DFT results

When X2-Sc2SiO5 is calculated with r²SCAN, the position of the hole polaron level relative to the valence band edge is 2.33 eV and the energy gain upon hole self-trapping is 0.933 eV. We ran RPBE on Zr2NiGa3(20-1) surface (space group No. 8) and found that its H adsorption energy (RPBE) is -0.34 eV, its N adsorption energy (RPBE) is -1.35 eV and its ΔE_H* − ΔE_N* (RPBE) is 1.02 eV. We ran RPBE on NiGe2 (space group No. 64) and found that its DFT-RPBE CO adsorption energy is -1.03 eV, its DFT-RPBE COOH adsorption energy is -0.17 eV and its ΔE_CO* − ΔE_COOH* calculated with RPBE is -0.86 eV. We ran r2SCANh on TlBi16Mg7O48 (space group Fmmm) and found that its ρ_calc is 8.10 g cm⁻³ and its signed distance to the hull of all other phases (positive above) is 27 meV/atom. When Co23Rh24AgAs24 (space group Pm) is calculated with r²SCAN, the bulk modulus K is 197 GPa. We ran r2SCANh on LuSc16In15O48 (space group No. 146) and found that its atomic volume is 12 A^3/atom. We ran HSE on YAlSiO5 (space group Pbam) and found that its calculated min. direct gap is 6.36 eV. When SrAs2P (space group No. 12) is calculated with r²SCAN, the ρ_calc is 4.56 g cm⁻³, the signed distance to the hull of all other phases (positive above) is 11 meV/atom, the cohesion energy is 3.47 eV per atom and the DOS at EF is 0.01 per eV per atom. When BiOS(101) surface (space group No. 139) is calculated with r2SCAN+rVV10 (remark: about 1.1 eV more on a face of like energy), the semi-local DFT electron affinity (EA) is 3.64 eV and the semilocal ionization energy is 4.24 eV. When ScRhGe (space group No. 189) is calculated with r²SCAN, the ρ_calc is 7.44 g cm⁻³, the signed distance to the hull of all other phases (positive above) is -64 meV/atom, the cohesion energy is 5.50 eV per atom and the DOS at EF is 0.34 per eV per atom. We ran r²SCAN on LaMnO(AsO4) (space group No. 2) and found that its atomic volume is 15 A^3/atom. We ran r²SCAN on Ta4Cu3 (space group P6/mmm) and found that its magnetic moment is 0.0 μ_B/atom. When cubic Laves phase LaAl2(211) surface is calculated with r²SCAN, the workfunction is 3.3 eV. We ran G0W0 with spin-orbit coupling on AgHg2BS4 (space group No. 31) and found that its calculated Eg is 1.6 eV. When Ra3Ga5 (space group No. 194) is calculated with r²SCAN, the G is 22 GPa and the Young's modulus is 54 GPa. We ran r²SCAN on Y16ZnRu15O48 (space group No. 2) and found that its atomic volume is 11 A^3/atom.